Compound, Symmetry, Method, Remark, E_form [eV/atom]
Eu6Pt2Au, "P-31m, no. 162", PET-OMat-S (machine-learned potential), -, -0.68
Hf2In2C, "R-3m, no. 166", PBEsol, -, -0.58
Cu2FeSiSe4, Pmn21, PBEsol, not the ground state, -0.21
KIrTe2, "R-3m, no. 166", LDA, -, -0.54
Sc4Bi2SeS, "I-4m2, no. 119", SevenNet-0 (machine-learned potential), -, -1.20
NbNi4Co, "F-43m, no. 216", PET-OMat-S (machine-learned potential), -, -0.12
Ti4Mg3, "I4/mmm, no. 139", PBEsol, -, 0.03
PbHg3S3Te, "R3m, no. 160", HSE06, doubtful: it includes the strain energy of another functional's geometry, -0.20